rev-vdW-DF2 predicts that CH$_{2}$C(CH)O on the (001) face of Al/Cu-terminated η2-CuAl in the b < c < a setting has a shortest C–Al bond length between adsorbate and surface of 1.96 Å, a shortest C–Cu bond length between adsorbate and surface of 2.20 Å, a shortest O–Al bond length between adsorbate and surface of 1.79 Å, a d$_{max}$(C-H) within the adsorbate of 1.10 Å, a longest C-C bond length in the adsorbate of 1.45 Å and a C–O bond distance in the adsorbate of 1.32 Å.